Simulation summary

## Ni4ZnO5 (space group Immm), (001) surface, 7.3 Å film
HSE06 hybrid DFT results
remark: not the ground state; doubtful: it includes the strain energy of another functional's geometry
γ_surf: 1.97 J m-2